crystal & symmetry & system & theory & remark & E_surf [J m⁻²] \\
\hline
HgInS6ScSn(100) & #13 & - & r²SCAN+rVV10 & - & 0.43 \\
Pt2SbSc2Sn(101) & #115 & - & r2SCAN & - & 1.40 \\
Cl5RhSn(10-1) & #14 & - & r2SCAN & - & 0.02 \\
Al2As3CdCs(120) & #40 & - & r2SCAN & - & 0.40 \\
Rb22Zn5As10O & P-1 & (001) surface, another cut & r²SCAN+rVV10 & perhaps lowered by a distortion & 0.21 \\
anti-Ruddlesden-Popper Sr4P2O & I4/mmm & (110) surface & r²SCAN+rVV10 & - & 0.75 \\
B3Co2NiTaW2(110) & #62 & ISPIN = 1 & r2SCAN & - & 3.66 \\
O10RuTi4(100) & #136 & - & r2SCAN & - & 1.09 \\
NiPd2Ta(111) & #139 & ISPIN = 1 & r2SCAN & - & 2.37 \\
rubidium cyanate(110) & #46 & - & r2SCAN & - & 0.25 \\
SiTe4O4F20 & I-4 & (100) surface & r²SCAN+rVV10 & - & 0.08 \\
ordered TiFe2Sn0.5Si0.5(110) & #123 & - & r2SCAN & may be polar & 2.19 \\